Within r2SCAN, Cs6RbS (#15) is found to have a volume of 96.2 Å^3/atom.
La2Zn5Sn (Cmcm) was studied in r2SCAN, where its net spin moment equals 0.00 μB/atom.
Sn6SiO8 (#186) was studied in HSE06, where its computed direct gap Eg^dir equals 2.54 eV.
Within Boltzmann equation in r2SCAN, α-SrSiO3 (#15) is found to have a r2SCAN BTE coherent share of κ_lat at 300 K of 11.35 %, a highest-to-lowest directional ratio of lattice thermal conductivity κl at 300 K obtained by solving the BTE with r2SCAN force constants of 1.41, a κ_lat along the lowest-conductivity axis (T = 300 K, r²SCAN) of 2.63 W/m-K, a mean relative phonon linewidth at 300 K (BTE, r2SCAN) of 2.23 % and a Tr(κL)/3 at 300 K from DFT (r2SCAN) and the Boltzmann transport equation of 3.00 W/m-K.
Ti2ZnN (#63) was studied in the RPA on formation and cohesion (on r2SCAN's orbitals) (remark: from hcp Ti), where its RPA energy of formation ΔEf equals -1.05 eV atom⁻¹.
Within r2SCAN with independent particles and HSE06's gap, CdTiO3 (#62) (gap: HSE06, wavelength: 589, thickness: 500) is found to have a spread in the absorption edge across light polarizations of 0.07 eV, an α(589 nm) of 0.00 per μm, a photovoltaic efficiency limit for an absorber thickness of 500 nm of 0.1 %, an ion-clamped dielectric constant within the independent-particle approximation (IPA) of 5.57 and an Abbe value of 17.4.
Within r2SCAN+rVV10, Zn2InSe4 (I-4) is found to have a volume of 24.7 Å^3/atom.
Mg16TiAl12 (#217) was studied in r2SCAN (remark: the magnetic order is undecided), where its net spin moment equals 0.04 μB/atom.
Within PBEsol, Ca3LaGe2 (#26) is found to have a crystal density of 4.07 g cm⁻³, an E_hull (compound itself excluded from the hull) of 39 meV/atom and a density of states at the Fermi level of 0.73 per eV per atom.
SrLaTa2O3N3 (#8) was studied in r2SCAN, where its dimensionless Fröhlich parameter α (electrons) equals 1.34, its electron Fröhlich polaron binding energy E_pol equals 98.1 meV, its phonon-renormalised electron mass (Fröhlich polaron) equals 0.679 m_e, its Fröhlich αh equals 1.55, its large-polaron binding energy Ep (holes) equals 114.8 meV and its Fröhlich polaron mass for holes equals 0.936 m_e.
V2P (#62) was studied in r2SCAN, quasi-harmonic to first order, where its r2SCAN-calculated average linear thermal expansivity at T = 300 K equals 8.3 ×10⁻⁶ K⁻¹, its linear thermal expansivity α averaged from 300 K to 1000 K using the r2SCAN meta-GGA equals 9.4 ×10⁻⁶ K⁻¹, its mode-averaged Grüneisen parameter at 300 K calculated with the r²SCAN functional equals 1.85 and its αV BT (300 K, r²SCAN) equals 5.33 MPa/K.
Within HSEsol, ordered Ga0.25Al0.75Sb (#215) is found to have a computed direct gap Eg^dir of 1.29 eV, a computed E_gap with SO coupling of 0.86 eV, a crystal density of 4.63 g cm⁻³ and an E_hull (compound itself excluded from the hull) of 3 meV/atom.
Cu2ZnGeTeS3 (Cm) was studied in HSE06, where its computed E_gap equals 1.22 eV.
tetragonal scheelite BiVO4 was studied in r2SCAN+rVV10, where its bulk modulus B equals 145 GPa. Measurements on BiVO4 (C2/c) find a bulk modulus of 150 GPa.
Within r2SCAN+rVV10, ThSbN (C2/m) is found to have an enthalpy of formation of -1.49 eV atom⁻¹.
Within r2SCAN, Fe2Be3B (#166) is found to have a crystal density of 5.12 g cm⁻³, an E_hull (compound itself excluded from the hull) of 13 meV/atom, an energy of cohesion of 4.72 eV atom⁻¹ and a density of states at the Fermi level of 0.27 per eV per atom.
Ba3MgIr2O9 (P63/mmc) (double counting: following, kelvin: 600, wavelength: 633) was studied in r2SCAN+DMFT at 600 K with no U on the anions, paramagnetic, where its lowest plasmon energy (DMFT, best-conducting or mean polarization) equals 1.59 eV.
2H-CuAlO2 was studied in r2SCAN, where its largest principal value of the r2SCAN BTE lattice thermal conductivity tensor at 300 K equals 78.49 W/m-K and its increase in κL from natural abundance to isotopically pure at 300 K in r2SCAN equals 1.59 %.
Na2CuGaO4 (#10) was studied in r2SCAN+U, where its shear modulus equals 63 GPa and its Young modulus equals 155 GPa.
Within ensemble Monte Carlo (on r2SCAN's valleys corrected by HSE06, with an input set by hand), ordered Mg0.5Zn0.5GeAs2 (#82) (bands: hse06, direction: fastest, kelvin: 300, field: 100, length: 50, height: 0.42) (remark: with an input chosen by hand) is found to have a peak drift velocity vp of electrons of 1.89 10⁷ cm/s, a field required for 90% of maximum electron velocity of 3.8 kV/cm, a field strength at which the electron drift velocity vd peaks of 5.6 kV/cm, a drop in electron drift velocity from its peak to its value at twice the peak field of 22 %, an electron drift velocity at 100 kV/cm of 0.54 10⁷ cm/s and a mean electron energy ⟨E⟩ (F = 100 kV/cm) of 0.801 eV.
Mg2PbSiP4 (#82) was studied in Boltzmann equation in r2SCAN, where its r2SCAN BTE coherent share of κ_lat at 300 K equals 0.74 %, its highest-to-lowest directional ratio of lattice thermal conductivity κl at 300 K obtained by solving the BTE with r2SCAN force constants equals 1.12, its smallest principal value of the lattice thermal conductivity tensor at 300 K from the Boltzmann transport equation with r²SCAN equals 11.59 W/m-K, its mean relative phonon linewidth at 300 K (BTE, r2SCAN) equals 0.69 % and its average lattice thermal conductivity at 300 K (r2SCAN) equals 12.5 W/m-K.
MgCdO2 (R-3m) was studied in HSE06 with independent particles, where its Abbe number from the HSE06 band structure equals 24.1, its HSE06 high-frequency dielectric constant in the independent-particle approximation equals 3.77 and its absorption coefficient α at λ = 193 nm from the HSE06 band structure equals 37.04 per μm.
Within r2SCAN, Tb2MnSe4 (#227) is found to have a crystal density of 5.85 g cm⁻³ and an E_hull (compound itself excluded from the hull) of 18 meV/atom.
Within AMSET without the carriers' screening of phonons (r2SCAN's bands fitted to HSE06's, with spin-orbit coupling), ordered CdGeAs0.5P1.5 (#5) is found to have an AMSET-calculated hole mobility μh at 600 K of 126 cm²/(V s), a (S²σ)_max for hole doping (AMSET, T = 600 K) of 28.5 μW/(cm K²), a Seebeck coefficient calculated with AMSET at 600 K and a hole concentration of 10¹⁹ cm⁻³ of 331 μV/K, a ZT_max (p-type, T = 600 K, κph assumed) of 0.84, a second-best-axis μp at 600 K computed with AMSET of 110 cm²/(V s) and a polar optical phonon scattering rate of holes in the pure crystal at 600 K of 30.1 per ps.
CuCd2GaTe4 (#121) was studied in AMSET without the carriers' screening of phonons (r2SCAN's bands fitted to HSE06's, with spin-orbit coupling), where its AMSET-calculated hole mobility μh at 600 K equals 40 cm²/(V s), its (S²σ)_max for hole doping (AMSET, T = 600 K) equals 16.9 μW/(cm K²), its Seebeck coefficient calculated with AMSET at 600 K and a hole concentration of 10¹⁹ cm⁻³ equals 369 μV/K, its ZT_max (p-type, T = 600 K, κph assumed) equals 0.65, its second-best-axis μp at 600 K computed with AMSET equals 38 cm²/(V s) and its polar optical phonon scattering rate of holes in the pure crystal at 600 K equals 72.8 per ps.
Within HSE06, In2Sb2C4N2H16Se7 (C2/c) is found to have a computed direct gap Eg^dir of 3.07 eV.
Within r2SCAN's bands fitted to HSE06's (with spin-orbit coupling), CaAg2SnS4 (#111) is found to have a SOC-included HSE06 gap of the input bands of 1.79 eV.
Within r2SCAN+rVV10, the Pb6S5 (10-1) surface (#12) is found to have a surface energy γ of 0.34 J m⁻².
Mo2C (#162) was studied in r2SCAN, where its logarithmic average phonon frequency ω_log in r2SCAN equals 21.5 meV, its defect-free London length λL with the r2SCAN functional equals 60 nm, its r2SCAN superconducting coherence length in the clean limit equals 17 nm, its spread of SC gap Δ(k) over the FS, r2SCAN equals 30 % and its r2SCAN-calculated λ × mean-squared phonon energy equals 1064 meV².
Hf3SnO8 (#3) (temperature: 300, mass of: Hf, mass: 91.2) was studied in Boltzmann equation in r2SCAN, with Hf's mass set to 91.2, where its κl,avg (300 K, BTE, r2SCAN, mass of one element modified) equals 12.57 W/m-K, its largest eigenvalue of κ_lat (r2SCAN, phonon BTE, T = 300 K, one element's mass altered) equals 13.99 W/m-K, its lattice thermal conductivity along the least conductive direction at 300 K (BTE, r2SCAN, one element's atomic mass modified) equals 9.90 W/m-K, its lattice thermal conductivity anisotropy κ_max/κ_min at 300 K with one element's mass changed (BTE, r2SCAN) equals 1.41, its κ_lat (avg., isotopically pure, 300 K, r2SCAN-BTE, mass of one element modified) equals 12.66 W/m-K and its mean relative phonon linewidth at 300 K (BTE, r2SCAN, one element's mass changed) equals 1.30 %.
chalcopyrite MgSnAs2 (#122) was studied in HSE06+D3, where its net spin moment equals 0.00 μB/atom.
the MgPt3Ga3 (01-18) surface (#160) was studied in r2SCAN, where its surface energy γ equals 1.10 J m⁻².